| crystal | space group | theory | result |
|---|---|---|---|
| TiFe4Co2Al2Si3 | P-3m1 | r2SCAN | density 6.73 g/cm^3; decomposition energy (negative if stable) 27 meV/atom; cohesive energy 4.93 eV/atom; DOS at the Fermi level 0.10 per eV per atom |
| K2HoF5 | Pnma | r2SCAN0 | density 4.50 g/cm^3; decomposition energy (negative if stable) -20 meV/atom |
| BaCu | P63/mmc | r2SCAN | density 4.65 g/cm^3; cohesive energy 3.01 eV/atom; DOS at the Fermi level 0.53 per eV per atom |
| SnIF | Pmn21 | r2SCAN | density 5.12 g/cm^3; cohesive energy 3.23 eV/atom |